First-principles data

Crystal  System  Theory  Remark  E_B(Sb 3d5/2) (adsorbate-free surface E_vac = 0, calibrated to one experimental line) [eV]
SiO2(101) (α-cristobalite, single SiOH: 4.9 nm⁻²)  Sb atom (in C3H9ClSbSeSi; bonded to Cl and Se, and to O of the surface) of the adsorbed product of the step O-SbCl2* + Se(SiMe3)2 → O-SbCl(Se(SiMe3))* + SiMe3Cl (earlier: SbCl3 binds at O-H and loses Cl as HCl), coverage 0.61 per nm²  r2SCAN ΔSCF on r2SCAN+rVV10 geometries  its lab check passed, but had no case like this; its calibration, in a metal, may not carry over; the product may have lower forms; less sure, as electrons probably drifted into a level that the hole pulls down  535.97